* Fe1 La1 Si3 (space group I4mm), neutral iron vacancy, supercell size: 25 atoms: HSE06 DOS within ~0.4 eV of E_F 0.298 states/eV per atom
* BaGaP2O8 (space group P-3): TM DOS within ~0.4 eV of E_F 0.661 states/eV per atom
* CaIrNiP2 (space group I-4m2), C substituting for P, 1 in 10: r2SCAN+rVV10+SOC DOS within ~0.4 eV of E_F 0.459 states/eV per atom
* Hf3 N1 Zn3 (space group Fd3̄m), cobalt-on-zinc substitution (12-fold site), 1 of 12 replaced: HISS DOS within ~0.4 eV of E_F 0.430 states/eV per atom
* C4 Ge1 Si4 Sn1 (space group Cm), neutral carbon vacancy (4-fold site), supercell size: 30 atoms: r2SCAN+D3(BJ) DOS within ~0.4 eV of E_F 0.133 states/eV per atom
* Au2 Sn2 Zn3 (space group P6₃/mmc), indium-on-tin substitution, 1 of 12 replaced: MS0 DOS within ~0.4 eV of E_F 0.294 states/eV per atom
* Mn1 Ni6 Zn1 (space group P4/mmm), aluminum-on-zinc substitution, 1 of 4 replaced: PBEsol DOS within ~0.4 eV of E_F 1.147 states/eV per atom, degree of spin polarisation around E_F -2.11 %, net spin magnetic moment per cell 21 μ_B, highest spin moment of any atom 2.962 μ_B
* Al4 Fe1 Sc2 Si2 (space group I4/mmm), neutral aluminum vacancy, supercell size: 36 atoms: r2SCAN-L DOS within ~0.4 eV of E_F 0.455 states/eV per atom
* Ni3 W1 (space group Pm3̄n), platinum-on-nickel substitution, 4.17% Pt-doped: r2SCAN+rVV10 DOS within ~0.4 eV of E_F 0.377 states/eV per atom
* fluorite-type PtSn₂ (space group Fm3̄m): r2SCAN+rVV10 DOS within ~0.4 eV of E_F 0.325 states/eV per atom
* Al3 Ba2 Ge4 Mg1 (space group C222), lead-on-aluminum substitution (5-fold site), 1 of 9 replaced: r²SCAN DOS within ~0.4 eV of E_F 0.285 states/eV per atom
* Al5 Sn1 Sr5 (space group P6̄m2), lead-on-aluminum substitution (3-fold site), 1 of 20 replaced: HSE06 DOS within ~0.4 eV of E_F 0.275 states/eV per atom
* Al2 As1 Sb1 (space group Cm), tin-on-antimony substitution (site 1 of 3), 1 of 8 replaced: r²SCAN DOS within ~0.4 eV of E_F 0.295 states/eV per atom
* Co4 Ga8 Y1 (space group I4/mmm), neutral gallium vacancy (14-fold site), supercell size: 26 atoms: PBEsol DOS within ~0.4 eV of E_F 0.714 states/eV per atom
* Pt3 S1 Se3 Te2 (space group Cm), antimony-on-tellurium substitution (site 2 of 2), 1 of 12 replaced: rev-vdW-DF2 DOS within ~0.4 eV of E_F 0.257 states/eV per atom
* TiCu5 (space group F-43m), neutral Ti vacancy, 24-atom cell: PBEsol (remark: doubtful: the average over energy may be far from the value at the Fermi level itself, and can even change the other way) DOS within ~0.4 eV of E_F 0.591 states/eV per atom
* Ag2 Ge1 Hg1 S2 Te2 (space group Fmm2), neutral mercury vacancy, supercell size: 32 atoms: r²SCAN DOS within ~0.4 eV of E_F 0.301 states/eV per atom
* Re1 Si1 Ta1 (space group P31m): HSE03 DOS within ~0.4 eV of E_F 0.483 states/eV per atom
* Al2 Ca3 Si2 (space group C2/m): GAM DOS within ~0.4 eV of E_F 0.348 states/eV per atom
* fct CoPt, zirconium-on-cobalt substitution, 1 of 16 replaced: HSE06 DOS within ~0.4 eV of E_F 0.337 states/eV per atom, degree of spin polarisation around E_F -32.22 %, net spin magnetic moment per cell 36.71 μ_B, highest spin moment of any atom 2.452 μ_B
* Ag3 Al4 (space group R3m), mercury-on-aluminum substitution (site 4 of 4), 1 of 16 replaced: PBEsol DOS within ~0.4 eV of E_F 0.276 states/eV per atom
* Ir6 Se1 Te15 (space group P1), middle pair: rMS-RPBEl DOS within ~0.4 eV of E_F 0.325 states/eV per atom
* PdAu9Ag2 (space group P4/mmm), Pt substituting for Au (site 3 of 4), 1 in 36: PBEsol DOS within ~0.4 eV of E_F 0.301 states/eV per atom
* Mn1 Ru2 Ta3 (space group P4/mmm): PBEsol DOS within ~0.4 eV of E_F 0.800 states/eV per atom
* Ag7 Sn1 (space group Fm3̄m), germanium-on-tin substitution, 1 of 4 replaced: r²SCAN (remark: doubtful) DOS within ~0.4 eV of E_F 0.282 states/eV per atom
* Al1 Mg3 Sr4 (space group P4/mmm), neutral magnesium vacancy (8-fold site), supercell size: 32 atoms: r2SCAN+SOC DOS within ~0.4 eV of E_F 0.736 states/eV per atom
* Co3 Sn7 (space group Im3̄m), neutral cobalt vacancy, supercell size: 40 atoms: LDA DOS within ~0.4 eV of E_F 0.527 states/eV per atom
* Fe1 La1 P2 Ru1 (space group I4̄m2): vdW-DF3-opt2 DOS within ~0.4 eV of E_F 0.605 states/eV per atom
* SnPt2S2Se4 (space group P3m1), neutral S vacancy (next to 3 Sn), 36-atom cell: rVV10 DOS within ~0.4 eV of E_F 0.207 states/eV per atom
* Mo1 N6 Ta1 W4 (space group P3m1), oxygen-on-nitrogen substitution (site 2 of 6), 1 of 24 replaced: r²SCAN DOS within ~0.4 eV of E_F 0.621 states/eV per atom
* Ca1 Cu2 Ge2 Y1 (space group P3̄m1), neutral copper-on-germanium antisite, supercell size: 24 atoms: HSE06 DOS within ~0.4 eV of E_F 0.293 states/eV per atom
* Y3Ag2Al (space group P-3m1), neutral Ag vacancy, 36-atom cell: r²SCAN DOS within ~0.4 eV of E_F 0.723 states/eV per atom